DFT results

With DFT (LDA), we obtain for wurtzite Al0.67Sc0.33N with Ca on 4.17% of the cation sites and Si on 4.17% of the cation sites (stress-free, one quasi-random Al28Sc16Si2Ca2N48 cell, single domain) (remark: not checked against measurements) an elastic stiffness C11 of 289 GPa, an elastic stiffness C12 of 151 GPa, an elastic stiffness C13 of 139 GPa, an elastic stiffness C33 of 190 GPa and an elastic stiffness C44 of 93 GPa. Calculations on wurtzite GaN with 4.17% Dy on the cation sublattice (zero stress, one Ga₄₆Dy₂N₄₈ special quasirandom structure (SQS), single-domain) with DFT-PBEsol (remark: not checked against measurements) yield an elastic stiffness C11 of 323 GPa, an elastic stiffness C12 of 127 GPa, an elastic stiffness C13 of 99 GPa, an elastic stiffness C33 of 349 GPa and an elastic stiffness C44 of 85 GPa. With r2SCAN+rVV10, we obtain for wurtzite-type GaN ((0001) film, +3% biaxial strain, single-domain) (remark: not checked against measurements) an elastic stiffness C11 of 311 GPa, an elastic stiffness C12 of 91 GPa, an elastic stiffness C13 of 86 GPa, an elastic stiffness C33 of 343 GPa and an elastic stiffness C44 of 101 GPa. With DFT-r2SCAN, we obtain for wurtzite-type Al₀.₆₇Sc₀.₃₃N containing 4.17 at.% substitutional arsenic on an anion basis (zero stress, one Al₃₂Sc₁₆N₄₆As₂ special quasirandom structure (SQS), single-domain) (remark: not checked against measurements) an elastic stiffness C11 of 297 GPa, an elastic stiffness C12 of 142 GPa, an elastic stiffness C13 of 115 GPa, an elastic stiffness C33 of 241 GPa and an elastic stiffness C44 of 92 GPa. With DFT (LDA), we obtain for polar orthorhombic (Pca21) Hf₀.₅Zr₀.₅O₂ with Al on 6.25% of the cation sites and Ta on 6.25% of the cation sites (σ = 0, Hf₁₄Zr₁₄Al₂Ta₂O₆₄ SQS (one configuration), monodomain, direction 1 = longest axis, direction 3 = +P defined from the fluorite structure) (remark: not checked against measurements) an elastic stiffness C11 of 379 GPa, an elastic stiffness C22 of 397 GPa, an elastic stiffness C33 of 390 GPa, an elastic stiffness C23 of 135 GPa, an elastic stiffness C13 of 117 GPa and an elastic stiffness C12 of 150 GPa. With DFT-r2SCAN, we obtain for (Ca, Si)-codoped w-Al₀.₇₅Sc₀.₂₅N with Ca on 2.08% and Si on 2.08% of cation sites (zero stress, one Al₃₄Sc₁₂SiCaN₄₈ special quasirandom structure (SQS), single-domain) (remark: not checked against measurements) an elastic stiffness C11 of 321 GPa, an elastic stiffness C12 of 142 GPa, an elastic stiffness C13 of 125 GPa, an elastic stiffness C33 of 253 GPa and an elastic stiffness C44 of 101 GPa. With DFT-r2SCAN, we obtain for Hf₀.₅Zr₀.₅O₂ (polar orthorhombic Pca2₁) doped with Al on 6.25% of the cation sublattice and charge-balanced by vacancies on 1.56% of O sites (Hf₁₅Zr₁₅Al₂O₆₃ SQS (one configuration), (111) film, in-plane strain +2% biaxial, single domain, long axis labelled 1, polarization axis labelled 3 with its sense taken from the fluorite parent) (remark: not checked against measurements) an elastic stiffness C11 of 268 GPa, an elastic stiffness C22 of 361 GPa, an elastic stiffness C33 of 371 GPa, an elastic stiffness C23 of 122 GPa, an elastic stiffness C13 of 73 GPa and an elastic stiffness C12 of 104 GPa. Calculations on wurtzite AlN with B on 25% of the cation sites, with the dopants filling whole columns along c (stress-free, Al36B12N48 cell, single domain) with r2SCAN+rVV10 (remark: not checked against measurements) yield an elastic stiffness C11 of 457 GPa, an elastic stiffness C12 of 155 GPa, an elastic stiffness C13 of 129 GPa, an elastic stiffness C33 of 384 GPa and an elastic stiffness C44 of 146 GPa. With DFT-HSE06, we obtain for polar orthorhombic (space group No. 29, Pca2_1) Hf₀.₅Zr₀.₅O₂ containing V on 12.5% of cation sites and compensating cation-site vacancies on 3.12% of cation sites (σ = 0, Zr₁₄Hf₁₃V₄O₆₄ SQS (one configuration), monodomain, direction 1 = longest axis, direction 3 = +P defined from the fluorite structure) (remark: not checked against measurements; the polar phase is strongly distorted) an elastic stiffness C11 of 166 GPa, an elastic stiffness C22 of 302 GPa, an elastic stiffness C33 of 277 GPa, an elastic stiffness C23 of 104 GPa, an elastic stiffness C13 of 32 GPa and an elastic stiffness C12 of 80 GPa. With DFT (LDA), we obtain for polar orthorhombic (Pca21) ZrO₂ with In on 6.25% of the cation sites and Nb on 6.25% of the cation sites (σ = 0, Zr₂₈In₂Nb₂O₆₄ SQS (one configuration), monodomain, direction 1 = longest axis, direction 3 = +P defined from the fluorite structure) (remark: not checked against measurements) an elastic stiffness C11 of 382 GPa, an elastic stiffness C22 of 384 GPa, an elastic stiffness C33 of 365 GPa, an elastic stiffness C23 of 132 GPa, an elastic stiffness C13 of 121 GPa and an elastic stiffness C12 of 159 GPa. Calculations on wurtzite Al0.75Sc0.25N with Mg on 2.08% of the cation sites and Hf on 2.08% of the cation sites (stress-free, one quasi-random Al34Sc12HfMgN48 cell, single domain) with r2SCAN+rVV10 (remark: not checked against measurements) yield an elastic stiffness C11 of 323 GPa, an elastic stiffness C12 of 148 GPa, an elastic stiffness C13 of 130 GPa, an elastic stiffness C33 of 242 GPa and an elastic stiffness C44 of 103 GPa. With DFT-PBEsol, we obtain for Si-substituted polar orthorhombic ZrO₂ (6.25% of cation sites) with plane-by-plane dopant filling of adjacent cation planes normal to the Pca2_1 c axis (stress-free Zr₃₀Si₂O₆₄ cell, monodomain, 1 = long axis, 3 = polarization direction with fluorite as the nonpolar reference) (remark: not checked against measurements) an elastic stiffness C11 of 279 GPa, an elastic stiffness C22 of 357 GPa, an elastic stiffness C33 of 334 GPa, an elastic stiffness C23 of 120 GPa, an elastic stiffness C13 of 82 GPa and an elastic stiffness C12 of 119 GPa. With DFT-HSE06, we obtain for (In, Y)-codoped w-AlN with In on 4.17% and Y on 4.17% of cation sites (zero stress, one Al₄₄In₂Y₂N₄₈ special quasirandom structure (SQS), single-domain) (remark: not checked against measurements) an elastic stiffness C11 of 371 GPa, an elastic stiffness C12 of 140 GPa, an elastic stiffness C13 of 113 GPa, an elastic stiffness C33 of 347 GPa and an elastic stiffness C44 of 111 GPa. With DFT-r2SCAN, we obtain for Pca2₁ Hf₀.₅Zr₀.₅O₂ (Hf₁₆Zr₁₆O₆₄ SQS (one configuration), (111) film, in-plane strain +2% biaxial, single domain, long axis labelled 1, polarization axis labelled 3 with its sense taken from the fluorite parent) (remark: not checked against measurements) an elastic stiffness C11 of 278 GPa, an elastic stiffness C22 of 380 GPa, an elastic stiffness C33 of 379 GPa, an elastic stiffness C23 of 113 GPa, an elastic stiffness C13 of 68 GPa and an elastic stiffness C12 of 95 GPa. With DFT-HSE06, we obtain for (Mg, Sn)-codoped w-GaN with Mg on 4.17% and Sn on 4.17% of cation sites (zero stress, one Ga₄₄Mg₂Sn₂N₄₈ special quasirandom structure (SQS), single-domain) (remark: not checked against measurements) an elastic stiffness C11 of 353 GPa, an elastic stiffness C12 of 130 GPa, an elastic stiffness C13 of 96 GPa, an elastic stiffness C33 of 380 GPa and an elastic stiffness C44 of 96 GPa. Calculations on the polar Pca2₁ phase of HfO₂ with 6.25 cat.% Gd and F on 3.12% of anion sites (σ = 0, Hf₃₀Gd₂O₆₂F₂ SQS (one configuration), monodomain, direction 1 = longest axis, direction 3 = +P defined from the fluorite structure) with DFT (LDA) (remark: not checked against measurements) yield an elastic stiffness C11 of 406 GPa, an elastic stiffness C22 of 406 GPa, an elastic stiffness C33 of 394 GPa, an elastic stiffness C23 of 141 GPa, an elastic stiffness C13 of 133 GPa and an elastic stiffness C12 of 168 GPa. With DFT-HSE06, we obtain for polar orthorhombic (Pca21) Hf0.5Zr0.5O2 with Lu on 3.12% of the cation sites and Ta on 3.12% of the cation sites (stress-free, one quasi-random Hf15Zr15LuTaO64 cell, single domain, axis 1 the long one and 3 along the polarization as counted from fluorite) (remark: not checked against measurements) an elastic stiffness C11 of 357 GPa, an elastic stiffness C22 of 410 GPa, an elastic stiffness C33 of 401 GPa, an elastic stiffness C23 of 131 GPa, an elastic stiffness C13 of 101 GPa and an elastic stiffness C12 of 136 GPa. Calculations on polar orthorhombic (Pca21) HfO2 with Ga on 18.8% of the cation sites and compensating vacancies on 4.69% of the O sites (stress-free, one quasi-random Hf26Ga6O61 cell, single domain, axis 1 the long one and 3 along the polarization as counted from fluorite) with r2SCAN+rVV10 (remark: not checked against measurements) yield an elastic stiffness C11 of 300 GPa, an elastic stiffness C22 of 350 GPa, an elastic stiffness C33 of 339 GPa, an elastic stiffness C23 of 116 GPa, an elastic stiffness C13 of 89 GPa and an elastic stiffness C12 of 126 GPa. With DFT-HSE06, we obtain for Hf₀.₅Zr₀.₅O₂ (polar orthorhombic Pca2₁) doped with Lu on 12.5% of the cation sublattice and charge-balanced by vacancies on 3.12% of O sites (σ = 0, Hf₁₄Zr₁₄Lu₄O₆₂ SQS (one configuration), monodomain, direction 1 = longest axis, direction 3 = +P defined from the fluorite structure) (remark: not checked against measurements) an elastic stiffness C11 of 323 GPa, an elastic stiffness C22 of 391 GPa, an elastic stiffness C33 of 395 GPa, an elastic stiffness C23 of 131 GPa, an elastic stiffness C13 of 101 GPa and an elastic stiffness C12 of 133 GPa. With DFT-r2SCAN, we obtain for Hf₀.₅Zr₀.₅O₂:Ge (Pca2₁, Ge on 3.12% of cation sites) (σ = 0, Zr₁₆Hf₁₅GeO₆₄ SQS (one configuration), monodomain, direction 1 = longest axis, direction 3 = +P defined from the fluorite structure) (remark: not checked against measurements) an elastic stiffness C11 of 336 GPa, an elastic stiffness C22 of 393 GPa, an elastic stiffness C33 of 393 GPa, an elastic stiffness C23 of 130 GPa, an elastic stiffness C13 of 98 GPa and an elastic stiffness C12 of 127 GPa. With DFT-HSE06, we obtain for w-AlN:(Hf,C) with Hf substituting 2.08% of cations and C substituting 2.08% of anions (zero stress, one Al₄₇HfCN₄₇ special quasirandom structure (SQS), single-domain) (remark: not checked against measurements) an elastic stiffness C11 of 399 GPa, an elastic stiffness C12 of 144 GPa, an elastic stiffness C13 of 110 GPa, an elastic stiffness C33 of 366 GPa and an elastic stiffness C44 of 123 GPa. With r2SCAN+rVV10, we obtain for La–Al co-doped polar o-phase Hf₀.₅Zr₀.₅O₂ (Pca2_1) with La on 3.12% and Al on 3.12% of cation sites, compensated by vacancies on 1.56% of O sites (σ = 0, Hf₁₅Zr₁₅LaAlO₆₃ SQS (one configuration), monodomain, direction 1 = longest axis, direction 3 = +P defined from the fluorite structure) (remark: not checked against measurements) an elastic stiffness C11 of 364 GPa, an elastic stiffness C22 of 355 GPa, an elastic stiffness C33 of 347 GPa, an elastic stiffness C23 of 111 GPa, an elastic stiffness C13 of 102 GPa and an elastic stiffness C12 of 138 GPa. Calculations on ZrO₂ (polar orthorhombic Pca2₁) doped with Sb on 18.8% of the cation sublattice and charge-balanced by vacancies on 4.69% of O sites (σ = 0, Zr₂₆Sb₆O₆₁ SQS (one configuration), monodomain, direction 1 = longest axis, direction 3 = +P defined from the fluorite structure) with DFT-r2SCAN (remark: not checked against measurements) yield an elastic stiffness C11 of 248 GPa, an elastic stiffness C22 of 282 GPa, an elastic stiffness C33 of 294 GPa, an elastic stiffness C23 of 103 GPa, an elastic stiffness C13 of 73 GPa and an elastic stiffness C12 of 95 GPa. Calculations on Hf₀.₅Zr₀.₅O₂ (polar orthorhombic Pca2₁) doped with Sc on 6.25% of the cation sublattice and charge-balanced by vacancies on 1.56% of O sites (Hf₁₅Zr₁₅Sc₂O₆₃ SQS (one configuration), (111) film, in-plane strain 0% biaxial, single domain, long axis labelled 1, polarization axis labelled 3 with its sense taken from the fluorite parent) with DFT (LDA) (remark: not checked against measurements) yield an elastic stiffness C11 of 401 GPa, an elastic stiffness C22 of 397 GPa, an elastic stiffness C33 of 393 GPa, an elastic stiffness C23 of 138 GPa, an elastic stiffness C13 of 132 GPa and an elastic stiffness C12 of 167 GPa. With DFT (LDA), we obtain for (Li, B)-codoped w-ZnO with Li on 4.17% and B on 4.17% of cation sites (zero stress, one Zn₄₄Li₂B₂O₄₈ special quasirandom structure (SQS), single-domain) (remark: not checked against measurements) an elastic stiffness C11 of 216 GPa, an elastic stiffness C12 of 130 GPa, an elastic stiffness C13 of 116 GPa, an elastic stiffness C33 of 235 GPa and an elastic stiffness C44 of 40 GPa. Calculations on wurtzite ZnO with 25% Sr on the cation sublattice (zero stress, one Zn₃₆Sr₁₂O₄₈ special quasirandom structure (SQS), single-domain) with DFT-HSE06 (remark: not checked against measurements) yield an elastic stiffness C11 of 149 GPa, an elastic stiffness C12 of 90 GPa, an elastic stiffness C13 of 85 GPa, an elastic stiffness C33 of 147 GPa and an elastic stiffness C44 of 31 GPa. Calculations on (Li, In)-codoped w-ZnO with Li on 8.33% and In on 8.33% of cation sites (zero stress, one Zn₄₀Li₄In₄O₄₈ special quasirandom structure (SQS), single-domain) with DFT-PBEsol (remark: not checked against measurements; the gap is narrow, which makes responses unsure) yield an elastic stiffness C11 of 180 GPa, an elastic stiffness C12 of 108 GPa, an elastic stiffness C13 of 91 GPa, an elastic stiffness C33 of 164 GPa and an elastic stiffness C44 of 34 GPa. With r2SCAN+rVV10, we obtain for O-substituted wurtzite Ga₀.₇₅Sc₀.₂₅N (anion-site fraction 12.5%) with compensating cation vacancies (cation-site fraction 4.17%) (zero stress, one Ga₃₄Sc₁₂N₄₂O₆ special quasirandom structure (SQS), single-domain) (remark: not checked against measurements) an elastic stiffness C11 of 273 GPa, an elastic stiffness C12 of 133 GPa, an elastic stiffness C13 of 106 GPa, an elastic stiffness C33 of 239 GPa and an elastic stiffness C44 of 76 GPa. Calculations on (Ca, Ti)-codoped w-AlN with Ca on 16.7% and Ti on 16.7% of cation sites (film orientation (0001), +1% biaxial strain, single quasi-random Al₃₂Ca₈Ti₈N₄₈ supercell, mono-domain) with r2SCAN+rVV10 (remark: not checked against measurements) yield an elastic stiffness C11 of 279 GPa, an elastic stiffness C12 of 127 GPa, an elastic stiffness C13 of 111 GPa, an elastic stiffness C33 of 224 GPa and an elastic stiffness C44 of 90 GPa. With r2SCAN+rVV10, we obtain for wurtzite GaN with Sb on 25% of the cation sites (stress-free, one quasi-random Ga36Sb12N48 cell, single domain) (remark: not checked against measurements) an elastic stiffness C11 of 229 GPa, an elastic stiffness C12 of 105 GPa, an elastic stiffness C13 of 103 GPa, an elastic stiffness C33 of 283 GPa and an elastic stiffness C44 of 71 GPa. With DFT-HSE06, we obtain for (Mg, Ta)-codoped w-AlN with Mg on 33.3% and Ta on 16.7% of cation sites (zero stress, one Al₂₄Mg₁₆Ta₈N₄₈ special quasirandom structure (SQS), single-domain) (remark: not checked against measurements) an elastic stiffness C11 of 282 GPa, an elastic stiffness C12 of 129 GPa, an elastic stiffness C13 of 110 GPa, an elastic stiffness C33 of 140 GPa and an elastic stiffness C44 of 96 GPa. With DFT-PBEsol, we obtain for wurtzite GaN with 8.33% Er on the cation sublattice (zero stress, one Ga₄₄Er₄N₄₈ special quasirandom structure (SQS), single-domain) (remark: not checked against measurements) an elastic stiffness C11 of 307 GPa, an elastic stiffness C12 of 128 GPa, an elastic stiffness C13 of 104 GPa, an elastic stiffness C33 of 317 GPa and an elastic stiffness C44 of 82 GPa.